According to HSEsol, TiRh3 in Pm-3m, cubic has a calculated band gap Eg of 0.00 eV. Experiment gives it a band gap of 0 eV (a metal, no gap).
According to RPA@r2SCAN, CoPdZrSi2 in F222 has a mixing energy relative to Co2ZrSi2 and Pd2ZrSi2 in the I4/mmm structure of 51.55 meV atom⁻¹.
At the MS1 level, the (1 1 0) Ti2ZnAl surface in P4/mmm, tetragonal (5.9 Å film) (remark: doubtful: it includes the strain energy of another functional's geometry) shows a γ_surf of 1.84 J m⁻².
At the PBEsol level, CsAgTeS3 in P2_1/c, monoclinic shows an electron band mass of 3.01 m_e.
At the r2SCAN+D3(BJ)-ATM+SOC level, the Zr_Hf defect in Hf2Pt9Zn in P4/mmm, tetragonal (1 in 8) (remark: doubtful: it includes the strain energy of another functional's geometry) shows a substitutional energy of 0.15 eV.
According to WC, the (1 0 0) La3Ni2N3P2 surface in I4/mmm, tetragonal (7.5 Å film) has a work function φ of 2.33 eV.
At the PBEsol level, the (1 1 0) YScAuAg surface in F-43m, cubic (7.4 Å film) shows a work function φ of 3.44 eV.
At the MACE-MPA-0 (machine-learned potential) level, the Bi_Si defect in MgAg2SiS4 in I-42m, tetragonal (1 in 4) shows a substitutional energy of 2.00 eV.
At the PBEsol level, MnFe2PdNi2 in P4/mmm, tetragonal shows an elastic stiffness constant C13 of 163.9 GPa, an elastic stiffness constant C33 of 275.4 GPa, an elastic stiffness constant C44 of 120.8 GPa, a maximum local spin moment of 3.226 Bohr magnetons, a Hill-averaged Poisson ratio of 0.299 and a longitudinal wave velocity of the polycrystalline aggregate of 5.715 km s⁻¹.
According to PET-OMat-S (machine-learned potential), a neutral Se vacancy (next to 3 Cd and 1 Mg) in Mg3Cd4S4Se3 in P1 (28-atom cell, from the pure elements) has a formation energy E_f of 2.86 eV.
At the DSH level, In2SnMoO8 in Cmmm, orthorhombic shows a calculated largest gap near EF of 2.924 eV and a calculated ε(lowest unoccupied) − ε(highest occupied) of 2.924 eV.
At the HSEsol level, the (001) surface of CsYbI3 in Pnma (12.5 Å film) (remark: 4f levels left out) shows a calculated direct band gap of 4.607 eV.
According to PBEsol, tI32-BaGe3 has a density of states within about 0.4 eV of the Fermi energy of 0.405 states/eV per atom.
According to LDA, Pt6PbAl in P4/mmm, tetragonal has a density of states within about 0.4 eV of the Fermi energy of 0.496 states/eV per atom.
At the LDA level, the Se_O defect (next to 1 Sn) in Sr4MnSnO8 in P4/mmm, tetragonal (1 in 16) (remark: not the ground state) shows a density of states within about 0.4 eV of the Fermi energy of 0.221 states/eV per atom, a spin polarization near the Fermi level of 86.39 %, a net spin magnetisation per cell of 6 Bohr magnetons and a maximum local spin moment of 2.656 Bohr magnetons.
According to Stillinger-Weber (force field), Cd4ZnS4Te in I-4m2 has a B0 of 63 GPa.
According to r2SCAN, the Al_Si defect (next to 9 Ir and 1 Ni) in Ir3NiSi2 in Pmc2_1, orthorhombic (1 in 8) has a density of states within about 0.4 eV of the Fermi energy of 0.545 states/eV per atom.
According to r2SCAN, a neutral Pd vacancy in Pd4Ag3Te in I4/mmm (32-atom cell) has an average outward breathing displacement of the defect's nearest neighbours of -0.036 Å and a maximum host-atom displacement of 0.119 Å.
According to r2SCAN, the neutral Ag_Ga defect (5-fold site) in Sr2AgGa3Ge4 in P-4m2, tetragonal (30-atom cell) has an average outward breathing displacement of the defect's nearest neighbours of 0.031 Å and a maximum host-atom displacement of 0.079 Å.
At the r2SCAN level, the (11-20) NaIBr2 surface in P6_3/mmc, hexagonal (4.6 Å film) shows a γ_surf of 0.09 J m⁻².
At the PBEsol level, MnVB6 in Cm, monoclinic shows an atomic volume of 7.4 Å^3/atom.
At the PBEsol level, the (010) surface of PbCd2SeTe2 in Cm (4.5 Å film) shows a conduction band minimum below the vacuum level of 3.45 eV.
According to r2SCAN+rVV10, a neutral Sc vacancy (site 2 of 2) in Sc3PdAg3O8 in C2/m (30-atom cell, from the pure elements) has a formation energy E_f of 12.85 eV.
At the HSE06 level, the (11-20) surface of CsReCl6 in R-3 (9.3 Å film) shows a magnetic moment per atom of 0.25 Bohr magnetons per atom.
At the PBEsol level, YGe2TaO8 in I-4m2, tetragonal shows a mean high-frequency relative permittivity of 4.517, a directionally averaged long-wavelength refractive index of 2.125 and a double refraction (ne − no) of 0.144.
At the LDA level, BaCu2In in P6_3/mmc, hexagonal shows an atomic volume of 23.5 Å^3/atom.
At the LDA level, the neutral V_Se defect (4-fold site) in KHSe3 in P-1, triclinic (30-atom cell) shows a calculated largest gap near EF of 0.834 eV and a calculated ε(lowest unoccupied) − ε(highest occupied) of 0.834 eV.
According to PBEsol, the Br_Se defect (5-fold site) in IrIn6Se2S in P1, triclinic (1 in 6) (remark: doubtful: the average over energy may be far from the value at the Fermi level itself, and can even change the other way) has a density of states within about 0.4 eV of the Fermi energy of 0.195 states/eV per atom.
According to r2SCAN, MgLuScB6 in P-6m2, hexagonal has a volumetric mass density of 5.546 g/cm3, an average nearest-neighbor distance of 2.049 Å, a cell length a of 5.460 Å, a c-axis length of 3.584 Å, a mean bond length at the Sc site for 12-fold coordination of 2.542 Å and a mean bond length at the Lu site for 12-fold coordination of 2.563 Å.
At the GFN1-xTB (tight binding) level, In3Al3NP5 in P3m1 shows a G_VRH of 28.15 GPa, a Hill-averaged Young's modulus of 74.41 GPa, an elastic stiffness constant C11 of 114.9 GPa, an elastic stiffness constant C12 of 52.38 GPa, an elastic stiffness constant C13 of 42.87 GPa and an elastic stiffness constant C33 of 120.4 GPa.
According to HISS+SOC, the (1 1 0) Ba4P2O surface in Cmce, orthorhombic (13.0 Å film) has a conduction band minimum below the vacuum level of 1.20 eV.
According to r2SCAN, the neutral V_Te defect (site 3 of 3) in Sc5SbTe5 in P-1, triclinic (33-atom cell) has an average outward breathing displacement of the defect's nearest neighbours of 0.029 Å and a maximum host-atom displacement of 0.087 Å.